Q: What does r²SCAN give for Zr2Mn5Sn3 (I4/mmm) (remark: the magnetic order is undecided)?
A: The maximum on-site magnetic moment is 4.08 Bohr magnetons, the magnetization is 0.11 T, the magnitude of the spin polarization at the Fermi level is 8 % and the energy of the lowest non-ferromagnetic order relative to the ferromagnetic state is -65 meV per magnetic atom.

Task: estimate the r²SCAN result for CdHf3B4 (P-6m2, No. 187).
Answer: calculated density 11.18 g/cm3, energy above the convex hull of competing phases 22 meV per atom, atomization energy per atom 6.42 eV atom⁻¹ and electronic DOS g(E_F) 0.19 per eV per atom

Q: What does r²SCAN+rVV10 give for Mo3PN4 (R3m)?
A: The calculated density is 7.46 g/cm3, the energy above the convex hull of competing phases is 5 meV per atom and the electronic DOS g(E_F) is 0.18 per eV per atom.

Task: estimate the r²SCAN+U+rVV10 result for TiBiO3 (P41212, No. 92).
Answer: calculated band-gap energy 0.00 eV